Calculated properties

Calculations on Rb$_4$Mg$_3$SnCl$_{12}$ [Im$\bar{3}$m, No. 229] with r2SCAN+rVV10 yield an energy separation between the two highest valence bands of 1.13 eV.
Calculations on TiNi$_{14}$Sb [P4/mmm, No. 123] with r2SCAN + spin-orbit coupling yield an orbital magnetic moment of titanium with spins along c of -0.005 μ_B and a local orbital moment on Ti for spin quantisation along the a axis of -0.005 μ_B.
Calculations on Cu2InCrO4 [P-3m1] with r2SCAN+U yield a NN Cu–O separation of 1.82 Å, a NN Cr–O separation of 2.04 Å and a NN In–O separation of 2.14 Å.
With r2SCAN+rVV10, we obtain for AgCuRe2O8 [C2/m] a NN Re–O separation of 1.73 Å, a NN Cu–O separation of 2.00 Å and a NN Ag–O separation of 2.09 Å.
With r2SCAN meta-GGA, we obtain for Ti6NiRh5 [Immm] a Fermi-level DOS projected onto Ti 3d orbitals (per eV per Ti atom) of 1.43, a Fermi-level DOS projected onto Ni 3d orbitals (per eV per Ni atom) of 0.77 and a Fermi-level DOS projected onto Rh 4d orbitals (per eV per Rh atom) of 0.47.
With r2SCAN meta-GGA, we obtain for LaRuIn [Pnma, No. 62] a bare intraband plasma frequency ħω_p of 2.92 eV, a minimum unscreened plasma energy over polarizations of 2.41 eV, an energy of the lowest plasmon mode of 12.87 eV, an α$_s$ (opaque sample) of 41 %, a daylight transmission at 10 nm thickness of 19 % and an energy width ΔE of the hyperbolic window of 0.00 eV.
Calculations on SrMgRu2O8 [P-3m1] with r2SCAN meta-GGA yield an effective hole mass parallel to the ab plane of 5.3 m_e and a hole mass parallel to the c-axis of 20 m_e.
With r2SCAN meta-GGA, we obtain for Nb$_3$Mn$_2$Al$_3$ [Immm, No. 71] a maximum spin moment within an atomic sphere of 3.26 μ_B.